Compound	Symmetry	System	Method	Remark	Result	measured
AlGaTe2	Cm	+3% biaxial strain in the (001) plane	GLLB-SC	doubtful	mean electron mass 0.14 m_e	-
CsScS2	No. 194	-	r2SCAN meta-GGA	-	volume 25.9 Å³/atom	-
In3Au2P5	No. 123	-	HSE06 hybrid DFT	-	calculated band gap 0.00 eV	-
Cs3TbF6	Fm-3m	-	LDA (VWN)	-	net moment 0.60 μB/atom	-
Cd5OTe4	No. 119	at 0.5 gigapascals	PET-OMat-S (machine-learned potential)	-	volume 30.8 Å³/atom	-
C5FeO5	No. 15	at 1 gigapascals	DFT-LDA	doubtful	hole mass (harmonic mean over directions) 6.188 m_e	-
SrTiN2O8	No. 15	-	HSE06 hybrid DFT	-	calculated smallest direct gap 3.772 eV	-
V4CoNi3Si4	No. 25	at 2 gigapascals	HSE06 hybrid DFT	-	density of states within about 0.4 eV of the Fermi level 0.303 states/eV per atom	-
NaC9H7O7	No. 2	-1% strain applied along the [001] axis	DFT-LDA	doubtful	hole mass (harmonic mean over directions) 2.736 m_e	-
gamma-InSe	No. 160	-	GW (G0W0@r²SCAN)	-	calculated band gap 1.42 eV	band gap = 1.26 eV (γ, single crystal, 300 K, direct)
Mg2AsBiO6	No. 146	-	MACE-MPA-0 (machine-learned potential)	-	energy of formation -1.94 eV/atom	-
Ir3Mg4	No. 166	with the lattice vectors of Ir3In4	HSE06 hybrid DFT	-	density of states within about 0.2 eV of the Fermi level 0.612 states/eV per atom	-
Sn2Pb2SeTe3	No. 65	-	PET-OMAD-S (machine-learned potential)	-	energy of formation -0.35 eV/atom	-
PtAl3	No. 194	-	r2SCAN meta-GGA	-	volume 15.7 Å³/atom	-
LaNiGe	No. 194	-	PBEsol+SOC	-	density of states within about 0.2 eV of the Fermi level 1.062 states/eV per atom	-
Nb4Al3Mo2	No. 164	-	DFT (PBEsol)	-	volume 16.3 Å³/atom	-
V8Ta	No. 139	+1.5% (001) biaxial strain	r2SCAN meta-GGA	doubtful	energy relative to the unstrained cell 5.001 meV/atom	-
LaHBrI	No. 164	-	DFT-LDA	-	volume 25.8 Å³/atom	-
Nb2Mn4GeSi	P4/mmm	-	DFT (PBEsol)	-	energy of formation -0.24 eV/atom	-
Cu2Co3In3	No. 189	-	r2SCAN meta-GGA	-	density 8.465 g/cm³; mean distance to the nearest neighbour 2.531 Å; lattice constant a 6.150 Å; lattice constant c 3.883 Å; mean distance from the Cu site to its 9 nearest neighbours 2.668 Å	-
Eu2H3Cl	No. 164	+2.4% (0001) biaxial strain	DFT (PBEsol)	-	net moment 2.33 μB/atom	-
PdNb2S6	No. 12	-1% strain applied along the [010] axis	rVV10	-	density of states within about 0.2 eV of the Fermi level 0.178 states/eV per atom; energy relative to the unstrained cell 0.943 meV/atom; uniaxial stress, positive in tension -1.507 GPa	-
C7H5P	No. 7	+0.5% strain applied along the [010] axis	HSE06+BSE	doubtful: the cell may not be fully relaxed	binding energy of the lowest direct exciton 1.673 eV	-
CI4	I-42m	-1.6% uniaxial strain along [110]	PET-MAD-S 1.6+D3(BJ) (machine-learned potential)	-	volume 36.3 Å³/atom	-